Calculated properties

According to N12, an yttrium atom occupying a magnesium lattice site (Y$_{\mathrm{Mg}}$) in wurtzite-derived Mg$_{2}$PN$_{3}$ (site fraction 1/16) has a total spin magnetic moment of the cell of 1 Bohr magnetons. According to SevenNet-0 (machine-learned potential), BaSr$_{2}$RhO$_{5}$ (space group #71) has a formation energy per atom of -2.17 eV per atom. According to rev-vdW-DF2, neutral antisite gallium on the hafnium sublattice (Ga$_{\mathrm{Hf}}$) in Hf$_{3}$Co$_{2}$Ga$_{4}$ (space group #143) (supercell of 27 atoms) has a density of states within about 0.4 eV of the Fermi energy of 0.520 states/eV per atom. At the r2SCAN+SOC level, RhPt$_{3}$ (space group #139) (remark: doubtful: it includes the strain energy of another functional's geometry) shows a formation energy per atom of -0.02 eV per atom. According to SG4, Zr$_{2}$ZnIn (space group #123) has a density of states within about 0.4 eV of the Fermi energy of 0.832 states/eV per atom. According to r2SCAN+rVV10, a titanium atom occupying a nickel lattice site (Ti$_{\mathrm{Ni}}$) in B20 nickel monosilicide (space group #198) (site fraction 1/16) (remark: doubtful: the average over energy may be far from the value at the Fermi level itself, and can even change the other way) has a density of states within about 0.4 eV of the Fermi energy of 0.305 states/eV per atom. At the r²SCAN level, TiCoSn(10$\bar{1}$0) (space group #194) (11.4 Å slab) shows a γ$_{surf}$ of 1.95 J m⁻². At the r2SCAN+rVV10 level, V$_{7}$Cr(100) (space group #139) (8.3 Å slab) shows a workfunction of 4.97 eV. At the r²SCAN level, a neutral vacant zinc site (Vac$_{\mathrm{Zn}}$) (3-fold site) in Ba$_{3}$Zn$_{4}$Si$_{4}$ (space group #71) (supercell of 33 atoms) shows a density of states within about 0.4 eV of the Fermi energy of 0.339 states/eV per atom. At the r²SCAN level, Co12Ni3Pd (space group P-6m2) shows a density of states within about 0.4 eV of the Fermi energy of 0.774 states/eV per atom, a spin polarisation near the Fermi level of -70.01 % and a largest on-site spin moment of 1.882 Bohr magnetons. According to r²SCAN, Fe$_{8}$Si(100) (space group #139) (10.9 Å slab) has a calculated band gap of 0.00 eV. At the SOGGA level, a titanium atom occupying a hafnium lattice site (Ti$_{\mathrm{Hf}}$) in HfNbNiGe$_{2}$ (space group #12) (site fraction 1/6) shows a density of states within about 0.4 eV of the Fermi energy of 0.521 states/eV per atom. At the HSE level, SrAl$_{2}$H$_{2}$(11$\bar{2}$0) (space group #164) (11.3 Å slab) shows a density of states within about 0.2 eV of the Fermi energy of 0.272 states/eV per atom. According to GGA-PBEsol, KLiZnTe2 (space group I-4m2) has a bulk modulus B of 24 GPa. According to PET-OMAD-S (machine-learned potential), Ge substituting for In in MgTiPdIn (space group P4mm) (1 in 8) has a substitution energy E$_{sub}$ of -0.17 eV. According to GGA-PBEsol, IrBiSb (space group #14) has an average volume per atom of 23.3 Å³ per atom. According to r²SCAN, a 2D sheet of ordered Sn$_{0.5}$Ge$_{0.5}$Bi$_{2}$Te$_{4}$ (space group #10) (1L) has a directionally averaged hole effective mass (harmonic mean) of 0.433 m_0. At the GGA-PBEsol level, a neutral vacant platinum site (Vac$_{\mathrm{Pt}}$) in La$_{2}$PtAl$_{3}$ (space group #166) (24-atom cell, chemical potentials of the pure elements) shows an energy of formation of 3.02 eV. At the r²SCAN level, a neutral vacant aluminum site (Vac$_{\mathrm{Al}}$) in Ti$_{2}$Cu$_{3}$Al (space group #194) (supercell of 36 atoms) (remark: doubtful) shows a total spin magnetic moment of the cell of 19.09 Bohr magnetons. At the GGA-PBEsol level, SmAgPb (space group #36) shows a net magnetic moment μ of 1.90 μB/atom. At the BLYP level, a neutral O interstitial in V3P (space group Pm-3n) (32-atom cell) (remark: doubtful: the average over energy may be far from the value at the Fermi level itself, and can even change the other way) shows a density of states within about 0.4 eV of the Fermi energy of 0.661 states/eV per atom. At the DD-RSH-CAM level, a neutral vacant lead site (Vac$_{\mathrm{Pb}}$) in rhombohedral cesium lead fluoride (supercell of 30 atoms) shows a calculated HOMO-LUMO energy gap ΔE$_{HL}$ of 3.323 eV. At the LDA level, a neutral vacant iridium site (Vac$_{\mathrm{Ir}}$) (site 2 of 5) in CrIr$_{5}$ (space group #38) (supercell of 36 atoms, under chromium-rich conditions) (remark: doubtful: it includes the strain energy of another functional's geometry) shows an energy of formation of 2.10 eV. According to optB86b-vdW, B$_{13}$C$_{2}$ (space group #166) has a density of states within about 0.4 eV of the Fermi energy of 0.225 states/eV per atom.